First-principles data

transition-state theory on r²SCAN+rVV10 run on α-cristobalite SiO2(101) with 4.9 single silanols per nm², reaction Hf-O-H* + TiCl4 → Hf-O-TiCl3* + HCl (next cycle's ligand exchange; following O-H* + HfCl4 → O-HfCl3* + HCl and then O-HfCl3* + H2O → O-HfCl2(OH)* + HCl and then O-HfCl2(OH)* + H2O → O-HfCl(OH)2* + HCl and then O-HfCl(OH)2* + H2O → O-Hf(OH)3* + HCl; the grafted Hf is bonded to one O and one OH of the surface), 1.63 nm² cell (remark: this method missed its lab check on barriers; a lower path may exist; other bonds change too; the products lie above the transition state) finished: decadic logarithm of the rate per available site in 1/s, from the gas phase over the barrier, at 1 Torr and 400 °C = 4.0
transition-state theory on HSE06-D3(BJ)//r²SCAN+rVV10 with a ωB97M-V cluster correction run on otherwise Br-passivated Si(001)-2×1 surface, reaction SiH4(g) → SiH3* + H* (dissociative adsorption) at the two atoms of one dimer (bare Si and bare Si), 2.36 nm² supercell (remark: r2SCAN+rVV10 missed its lab check on barriers) finished: decadic logarithm of the rate per available site in 1/s, from the gas phase over the barrier, at 1 Torr and 400 °C = 4.1, decadic logarithm of the rate per available site in 1/s, from the gas phase over the barrier, at 1 Torr and 600 °C = 3.8, decadic logarithm of the rate per available site in 1/s, from the gas phase over the barrier, at 1 Torr and 800 °C = 3.7, decadic logarithm of the rate per available site in 1/s, from the gas phase over the barrier, at 1 Torr and 1000 °C = 3.6, log10 of the rate constant in s⁻¹ from the adsorbed state at 400 °C = 9.7, log10 of the rate constant in s⁻¹ from the adsorbed state at 600 °C = 10.3
transition-state theory on ωB97M-V//r²SCAN+rVV10 run on Si0.5Ge0.5(100)-(2×1), with one H on each dimer atom, etch step (*Si)2GeF2 + HF(g) → (*Si)GeF3 + *SiH (HF breaking the Ge-Si back bond; once the site has reacted with 1 HF), reactant-state bonds at one Ge centre: r(Ge–F) = 1.74/1.76 Å, r(Ge–Si) = 2.39/2.39 Å, cell area = 1.22 nm² (remark: r2SCAN+rVV10 missed its lab check on barriers; one random arrangement of the alloy) finished: log10 of the rate in s⁻¹ at which a free site reacts over the barrier with the gas at 1 Torr, 25 °C = -25.6, log10 of the rate in s⁻¹ at which a free site reacts over the barrier with the gas at 1 Torr, 250 °C = -13.3, log10 of the rate in s⁻¹ at which a free site reacts over the barrier with the gas at 1 Torr, 600 °C = -6.7, log10 of the rate constant (s⁻¹) from the adsorbed state at 25 °C = -22.4, log10 of the rate constant (s⁻¹) from the adsorbed state at 250 °C = -7.4, log10 of the rate constant (s⁻¹) from the adsorbed state at 600 °C = 0.6